Simulation summary

| crystal | case | functional | remark | isotropic ²⁷Al HFCC [MHz] | ²⁷Al anisotropic hyperfine constant b (A∥ = a + 2b) [MHz] |
|---|---|---|---|---|---|
| alpha-alumina | point defect v(Al), charge -1, spin 1, about C1 symmetry, nucleus: Al with 6 O at 1.76 to 2.08 Å, 1.94 Å from the atom with the most spin, mean of 2 alike | r2SCAN on HSE06 geometries | the isotropic part lacks core polarization | -7.54 | 0.53 |